DFT results

Formula, Space group, Case, Theory, Remark, Result
triclinic Pb3CdSn2S6, P-1, "neutral Sn antisite on the Pb site (site 1 of 2), 36-site supercell", PBE0+SOC, "doubtful: the k-points may have missed a band edge, or a crossing of bands", theoretical largest spacing between adjacent energy levels near the Fermi level 1.134 eV; theoretical occupied-unoccupied gap 1.134 eV
trigonal Zr2Ni4ZnAl(11-20) surface, P-3m1, 10.1 Å slab, r²SCAN, -, E_vac − E_F 4.32 eV
monoclinic LaTeO4F, C2/m, -, SevenNet-0 (machine-learned potential), without LO-TO splitting, highest optical phonon frequency at Γ 813 cm⁻¹
monoclinic Bi2OS2, C2/m, "isolated sheet, 2-layer stack", r2SCAN+rVV10, -, ionization potential (IP) 5.43 eV